{"compound": "BaPbS2", "space_group": "Pm", "system": "on the lattice of BaSnS2", "method": "HSEsol", "calculated band gap E_g [eV]": 1.81}
{"compound": "cubic Co₆SiGe", "space_group": "Fm3̄m", "method": "BLYP", "remark": "doubtful: it includes the strain energy of another functional's geometry", "E_f [eV per atom]": 0.02}
{"compound": "orthorhombic TiWB", "space_group": "Cmcm", "method": "HSE06", "calculated band gap E_g [eV]": 0.00}
{"compound": "triclinic SnTiSiGeO₇", "space_group": "P1", "method": "MACE-MPA-0 (machine-learned potential)", "frequency of the lowest Γ-point optical mode (negative values denote imaginary frequencies) [cm^-1]": 77.36}
{"compound": "tetragonal CdSn₄Te₅", "space_group": "I4/mmm", "method": "HSEsol", "calculated band gap E_g [eV]": 0.00}
{"compound": "rhombohedral CdZn₄Se₄Te", "space_group": "R3m", "system": "at 0.5 GPa", "method": "r2SCAN", "mean atomic volume [Å³/atom]": 24.8}
{"compound": "tetragonal LaRu₂GeP", "space_group": "I4mm", "system": "+2% biaxial strain in the (001) plane", "method": "HSE06", "frequency of the lowest Γ-point optical mode (negative values denote imaginary frequencies) [cm^-1]": 112.8}
{"compound": "monoclinic Pt₂P₃N", "space_group": "P2₁", "method": "PBEsol", "Voigt–Reuss–Hill shear modulus [GPa]": 107.8, "Hill Young's modulus E_H [GPa]": 273.6, "maximum phonon frequency at Γ (simulation cell) [cm^-1]": 686.5, "ΔE_mix vs. Pa3̄ PtN₂ and Pa3̄ PtP₂ [meV per atom]": 85.42, "ν_H": 0.270, "polycrystalline longitudinal sound velocity [km/s]": 5.882}
{"compound": "monoclinic NaHClBr", "space_group": "Cm", "method": "HSE06+BSE", "E_B of the lowest-lying direct exciton [eV]": 0.992, "energy of the first bright exciton [eV]": 4.769, "refractive index n at 589 nm with electron-hole interaction": 1.843}
{"compound": "cubic NiAlGe", "space_group": "F4̄3m", "method": "SevenNet-l3i5 (machine-learned potential)", "remark": "without LO-TO splitting", "maximum zone-center phonon frequency (no LO-TO splitting) [cm^-1]": 278}
{"compound": "In2AlN3", "space_group": "P-3m1", "system": "-0.8% biaxial strain in the (0001) plane", "method": "PBEsol on HSE06 bands with spin–orbit coupling", "spherically averaged electron mobility μ_n (300 K) [cm²/(V s)]": 1361, "directionally averaged electron mobility in the plane of the applied strain at T = 300 K [cm²/(V s)]": 1308, "electron mobility perpendicular to the strained plane at 300 K [cm²/(V s)]": 1467, "p-type carrier mobility at 300 K (orientational average) [cm²/(V s)]": 49.63, "hole mobility at 300 K averaged over directions in the strained plane [cm²/(V s)]": 40.24, "out-of-plane hole mobility at 300 K (normal to the strain plane) [cm²/(V s)]": 68.39}
{"compound": "orthorhombic Hf₃Co₃Ni₃In₂Ga", "space_group": "Imm2", "method": "r2SCAN", "average distance from Ga to its 8 nearest neighbors [angstrom]": 2.619}
{"compound": "trigonal NaCu₃Se₂", "space_group": "P3̄m1", "method": "HSE06", "calculated band gap E_g [eV]": 2.00}
{"compound": "orthorhombic Sc₃GaInN₅", "space_group": "Imm2", "method": "r2SCAN", "mean atomic volume [Å³/atom]": 11.3}
{"compound": "orthorhombic Cu₂CdSiS₂Te₂", "space_group": "Fmm2", "system": "at 2 GPa", "method": "PBEsol", "remark": "without LO-TO splitting", "maximum zone-center phonon frequency (no LO-TO splitting) [cm^-1]": 441}
{"compound": "tetragonal Na₃UO₄", "space_group": "I4/mmm", "method": "MACE-MPA-0 (machine-learned potential)", "bulk modulus B [GPa]": 68}